Calculated properties

compound & system & method & remark & core-level C 1s binding energy (from the vacuum level of the adsorbate-free surface, calibrated to one measured line) [eV] \\
\hline
hydroxylated monoclinic HfO2(-111), with 2.3 terminal OH and 2.3 bridging OH per nm² & C atom (in C4H13N2OZr; bonded to 3 H and N; one of 4 alike) of the adsorbed product of the step O-Zr(NMe2)3* + H2O → O-Zr(NMe2)2(OH)* + HNMe2 (earlier: Zr(NMe2)4 binds at O-H and loses NMe2 as HNMe2), coverage 0.76 per nm² & PBEsol ΔSCF on r2SCAN+rVV10 geometries & its lab check passed, but had no case like this; the product may have lower forms & 290.23 \\
OH-covered β-Ga$_{2}$O$_{3}$(010) (terminal hydroxyl density 5.8 nm⁻², bridging hydroxyl density 5.8 nm⁻²) & C atom (in CH3O; bonded to 3 H and O) of the adsorbed product of the step OH* + MeOH → OMe* + H2O, at a coverage of 0.73/nm² & r2SCAN ΔSCF on r2SCAN+rVV10 geometries & its lab check passed, but had no case like this; the product may have lower forms & 290.92 \\
(101) surface of α-cristobalite SiO$_{2}$ with a single-silanol density of 4.9 nm⁻² & C atom (bonded to 3 H and C; one of 10 alike) of intact adsorbed Sr(C5Me5)2, at a coverage of 0.61/nm² & HSE06 ΔSCF on r2SCAN+rVV10 geometries & its lab check passed, but had no case like this; at best metastable, as a reacted form is lower & 289.13 \\
hydroxylated m-ZrO$_{2}$($\bar{1}$11) slab with 4.5 bridge-bonded OH per nm² of surface & C atom (bonded to H, 2 C and Ru; one of 7 alike) of intact adsorbed Ru(EtCp)2, at a coverage of 0.75/nm² & r2SCAN ΔSCF on r2SCAN+rVV10 geometries & its lab check passed, but had no case like this & 289.35 \\
hydroxylated α-Al$_{2}$O$_{3}$(0001) surface with 15.3 bridging OH groups per nm² & C atom (in C4H13AlNO; bonded to 3 H and C) of the adsorbed product of the step O-AlH2(NEtMe2)* + H2O → O-AlH(OH)(NEtMe2)* + H2 (earlier: AlH3(NEtMe2) binds at O-H and loses H as H2), at a coverage of 0.73/nm² & PBEsol ΔSCF on r2SCAN+rVV10 geometries & its lab check passed, but had no case like this; the product may have lower forms & 289.12 \\